Computed values

Compound & Case & Theory & Remark & Result \\
\hline
otherwise H-covered Si(001) with a (2×1) reconstruction & reaction SiHCl* → Si* + HCl(g) (elimination from an adsorbed fragment; the group's Cl leaves with one of its own H atoms) bridging neighbouring atoms of two dimers in one row (Si and Si), 2.36 nm² slab cell & transition-state theory on RPBE//r²SCAN+rVV10 & not checked against measurements; the reference surface relaxed to a lower form & log10 of the rate coefficient for crossing the barrier, in s⁻¹, at 400 °C -2.7; log10 of the rate coefficient for crossing the barrier, in s⁻¹, at 600 °C 1.1; log10 of the rate coefficient for crossing the barrier, in s⁻¹, at 800 °C 3.5; log10 of the rate coefficient for crossing the barrier, in s⁻¹, at 1000 °C 5.1 \\
otherwise H-covered Si(001)-2×1 & reaction SiCl3* + H* → SiCl2* + HCl(g) (elimination from an adsorbed fragment; the group's Cl leaves with the other site's H, and its Si atom bonds to that site) at the two atoms of one dimer (Ge-SiCl3 and Ge-H), 2.36 nm² cell & transition-state theory on HSE06-D3(BJ)//r²SCAN+rVV10 & not checked against measurements & log10 of the rate coefficient for crossing the barrier, in s⁻¹, at 400 °C -7.0; log10 of the rate coefficient for crossing the barrier, in s⁻¹, at 600 °C -2.1; log10 of the rate coefficient for crossing the barrier, in s⁻¹, at 800 °C 0.9; log10 of the rate coefficient for crossing the barrier, in s⁻¹, at 1000 °C 3.0 \\
Ru(0001) with 8.9×10¹⁴ O/cm² on its terrace & etch step *RuO3 + *O → RuO4(g) (the Ru is an adatom, and takes O from the terrace), lateral cell area of 1.01 nm² & transition-state theory on RPBE//r²SCAN+rVV10 & not checked against measurements; a higher saddle may lie on the way; a lower path may exist; the products lie above the transition state & log10 of the rate coefficient for barrier crossing in s⁻¹ at 25 °C -5.8; log10 of the rate coefficient for barrier crossing in s⁻¹ at 250 °C 2.2; log10 of the rate coefficient for barrier crossing in s⁻¹ at 600 °C 6.5 \\
a-SiO$_2$ with a free-OH surface coverage of 1.4 groups/nm² & etch step (*O)2SiF2 + HF(g) + HF(g) → (*O)SiF3 + *OH + HF(g) (HF breaking the Si-O back bond, with a second HF as the proton's relay; once the site has reacted with 1 HF), Si site, starting coordination 2 F (1.58, 1.58 Å) + 2 O (1.59, 1.60 Å), rupture of the 1.60 Å bond, lateral cell area 1.45 nm² & transition-state theory on r²SCAN+rVV10 & this method missed its lab check on barriers; a lower adsorbed state, with the proton already passed, may exist; one patch of a glass that a learned potential made; one site of one small amorphous model; the surface is metastable, as it has a lower form & log₁₀ of the surface reaction rate constant k (s⁻¹) from the adsorbed state at 25 °C 3.4; log₁₀ of the surface reaction rate constant k (s⁻¹) from the adsorbed state at 250 °C 6.9; log₁₀ of the surface reaction rate constant k (s⁻¹) from the adsorbed state at 600 °C 8.7 \\
clean Si(001)-2×1, with one C atom just under the site & reaction GeH4(g) → GeH3* + H* (dissociative adsorption) at the two atoms of one dimer (bare Si and bare Si), 2.36 nm² cell & transition-state theory on HSE06-D3(BJ)//r²SCAN+rVV10 & r2SCAN+rVV10 missed its lab check on barriers; a barrierless path may exist & log10 k (s⁻¹) for barrier crossing from the adsorbed state, 1000 °C 11.0 \\
β-Si$_3$N$_4$ (0001) slab with 6.0 surface NH$_2$ and 6.0 surface NH per square nanometer & etch step (*N)2(*NH)Si(NH2) + HF(g) + HF(g) → (*N)2(*NH)SiF + HF(g) + NH3(g) (HF replacing NH2, with a second HF as the proton's relay), lateral cell area of 1.50 nm² & transition-state theory on r²SCAN+rVV10 & this method missed its lab check on barriers; a higher saddle may lie on the way; the saddle covers only a later part of the step & log10(k/s⁻¹) from an intermediate at 25 °C -7.5; log10(k/s⁻¹) from an intermediate at 250 °C 1.2; log10(k/s⁻¹) from an intermediate at 600 °C 5.9 \\
Ge(100)-(2×1) with one OH and one H per dimer, all OH on the same side of the dimer row & reaction O-H* + AlCl3 → O-AlCl2* + HCl (first ligand exchange), 1.28 nm² slab cell & transition-state theory on RPBE//r²SCAN+rVV10 & r2SCAN+rVV10 missed its lab check on barriers; the products lie above the transition state & log10 k (s⁻¹) for barrier crossing from the adsorbed state, 100 °C 0.1; log10 k (s⁻¹) for barrier crossing from the adsorbed state, 200 °C 2.7; log10 k (s⁻¹) for barrier crossing from the adsorbed state, 300 °C 4.4; log10 k (s⁻¹) for barrier crossing from the adsorbed state, 400 °C 5.6 \\
otherwise bare GaN(10-10) & reaction OH* → O* + H* (decomposition of an adsorbed fragment; the group's H moves to a surface N atom that is three or more bonds from its site, and its O atom bonds to a surface Ga atom that is two bonds from its site) at two bonded surface atoms (Ga-OH and N-H), 1.32 nm² slab cell & transition-state theory on ωB97M-V//r²SCAN+rVV10 & r2SCAN+rVV10 missed its lab check on barriers & log10 of the rate coefficient for crossing the barrier, in s⁻¹, at 700 °C 4.0; log10 of the rate coefficient for crossing the barrier, in s⁻¹, at 900 °C 5.4; log10 of the rate coefficient for crossing the barrier, in s⁻¹, at 1100 °C 6.4 \\
bare amorphous InGaZnO4 & etch step Br2(g) → Br (on 1 In and 1 Zn) + Br (on 1 O) (Br2 breaking its Br-Br bond), 1.16 nm² cell & transition-state theory on r²SCAN+rVV10 & not checked against measurements; a lower path may exist; one patch of a glass that a learned potential made & log10 of the rate constant of crossing the barrier in s⁻¹ (from an intermediate, 25 °C) 6.2; log10 of the rate constant of crossing the barrier in s⁻¹ (from an intermediate, 250 °C) 8.8; log10 of the rate constant of crossing the barrier in s⁻¹ (from an intermediate, 600 °C) 10.2 \\
otherwise clean GaAs(111)A-2×2 & reaction H* + H* → H2(g) (recombinative desorption) at two bonded surface atoms (Ga-H and As-H), 1.66 nm² cell & transition-state theory on RPBE//r²SCAN+rVV10 & r2SCAN+rVV10 missed its lab check on barriers; a higher saddle may lie on the way & log10 of the rate coefficient for crossing the barrier, in s⁻¹, at 400 °C 4.5; log10 of the rate coefficient for crossing the barrier, in s⁻¹, at 550 °C 6.1; log10 of the rate coefficient for crossing the barrier, in s⁻¹, at 700 °C 7.2 \\
otherwise clean Ge(001)-2×1 with one Sn atom at the other end of the first atom's dimer & reaction Cl* + H* → HCl(g) (recombinative desorption) at neighbouring atoms of two dimers in one row (Ge-Cl and Ge-H), 2.56 nm² slab cell & transition-state theory on RPBE//r²SCAN+rVV10 & r2SCAN+rVV10 missed its lab check on barriers; the products lie above the transition state & log10 of the rate coefficient for crossing the barrier, in s⁻¹, at 300 °C 2.7; log10 of the rate coefficient for crossing the barrier, in s⁻¹, at 400 °C 4.2; log10 of the rate coefficient for crossing the barrier, in s⁻¹, at 500 °C 5.3 \\
hydroxylated m-HfO$_2$(-111) with 2.3 terminal and 2.3 bridging OH groups per nm² & reaction O-H* + SiH3(NSi2H6) → O-SiH3* + disilazane (first ligand exchange), 1.31 nm² slab cell & transition-state theory on r²SCAN+rVV10 & this method missed its lab check on barriers; a more strongly bound state lies off this path; other bonds change too; the products lie above the transition state & log10 k (s⁻¹) for barrier crossing from the adsorbed state, 100 °C 9.3; log10 k (s⁻¹) for barrier crossing from the adsorbed state, 200 °C 9.9; log10 k (s⁻¹) for barrier crossing from the adsorbed state, 300 °C 10.2; log10 k (s⁻¹) for barrier crossing from the adsorbed state, 400 °C 10.5 \\